First-principles data

When triclinic C4H11N9O8 in P-1, no. 2 is calculated with r2SCAN+rVV10, the mean Bader charge (C) is 1.34 e, the mean Bader charge (H) is 0.62 e, the mean Bader charge (O) is -0.88 e and the mean Bader charge (N) is -0.58 e. We ran r2SCAN+rVV10 on triclinic Li2PbPuBr8 in P-1, no. 2 and found that its magnetic moment is 0.33 μB/atom. When rhombohedral stannum indium sulfide in R3m, no. 160 is calculated with r²SCAN, the mean Bader charge (In) is 1.43 e, the mean Bader charge (Sn) is 1.69 e and the mean Bader charge (S) is -0.93 e. When rhombohedral Li4Np3S8 in R-3m, no. 166 is calculated with r²SCAN, the nearest neighbours (Li–S) is 2.38 Å, the nearest neighbours (Li–Li) is 2.62 Å and the nearest neighbours (Np–S) is 2.69 Å. We ran r²SCAN on orthorhombic ScTi5In6 in Immm, no. 71 and found that its magnetic moment is 0.00 μB/atom. We ran r²SCAN on tetragonal Li2AcAlO4 in I-42m, no. 121 and found that its mean Bader charge (Li) is 0.89 e, its mean Bader charge (Al) is 2.54 e, its mean Bader charge (Ac) is 2.25 e and its mean Bader charge (O) is -1.64 e. When monoclinic Na2Sn3Br8 in C2/m, no. 12 is calculated with r2SCAN+rVV10 shifted to the HSE06 gap, the refractive index at 589 nm (along b) is 2.25, the refractive index at 589 nm (at 43° from c) is 2.25 and the refractive index at 589 nm (at 44° from a) is 2.27. We ran r²SCAN on SrCuAlSe3 in P21/m and found that its quadrupole coupling size (Cu) is 7.00 MHz, its highest NQR line (Cu) is 3.61 MHz, its field gradient Vzz (Al) is -1.50 ×10²¹ V/m², its field gradient's asymmetry (Al) is 0.24, its quadrupole coupling size (Al) is 5.33 MHz and its highest NQR line (Al) is 1.58 MHz. When triclinic Li2Mn2OF6 in P-1, no. 2 is calculated with r2SCAN+U, the electron mass (at 10° from the normal to the bc plane) is 19 m_e and the electron mass (at 15° from [01−1]) is 48 m_e. When orthorhombic BaSrAl4 in Imm2, no. 44 is calculated with r²SCAN, the interband ε2 (0.5 eV) is 24, the interband ε2 (0.75 eV) is 18, the interband ε2 (1 eV) is 19, the interband ε2 (1.25 eV) is 27, the interband ε2 (1.5 eV) is 34 and the interband ε2 (2 eV) is 30. We ran r²SCAN on orthorhombic CeY2NpO8 in Pmmm, no. 47 and found that its site moments (Np) is 1.09 μB. We ran r²SCAN on hexagonal Y6PdSi2 in P-62m, no. 189 and found that its electrons per atom (filled shells, Y 4d) is 2.0, its band centre from the Fermi level (filled shells, Y 4d) is -1.54 eV, its electrons per atom (filled shells, Pd 4d) is 9.2, its band centre from the Fermi level (filled shells, Pd 4d) is -3.48 eV, its electrons per atom (filled shells, Si 3p) is 3.3 and its band centre from the Fermi level (filled shells, Si 3p) is -1.94 eV.